{"compound": "a-HfO2 slab with 6.7 surface OH per nm²", "system": "reaction O-H* + HfCp(NMe2)3 → O-Hf(C5H5)(NMe2)2* + HNMe2 (HfCp(NMe2)3 = (cyclopentadienyl)tris(dimethylamido)hafnium) at a full inhibitor layer of butylamine (bound by BuNH2 + OH* → C4H10N* + H2O; 4.2 per nm²), supercell area 1.19 nm², p_gas = 10 Pa", "method": "transition-state theory on r²SCAN+rVV10", "remark": "not checked against measurements; a higher saddle may lie on the way; from a constrained structure, not a true saddle; one patch of a glass that a learned potential made; the true top may be higher; with estimated vibrations", "log10 of the frequency factor for reaction of the adsorbed molecule in s⁻¹ at 250 °C": 8.1, "log10 of the rate constant from the adsorbed state in s⁻¹ at 250 °C": -21.0}
{"compound": "wurtzite-structure ZnS with 25% of its cation sites occupied by Cd", "system": "stress-free, Zn36Cd12S48 SQS supercell, one configuration", "method": "r²SCAN+rVV10", "remark": "not checked against measurements", "static dielectric tensor component ε11 = ε22 at constant strain (3 ∥ c)": 8.40, "static dielectric constant parallel to c at constant strain, ε∥^S": 8.91, "basal-plane high-frequency permittivity ε∞,11, 3 ∥ c": 5.43, "electronic dielectric constant along [0001]": 5.54}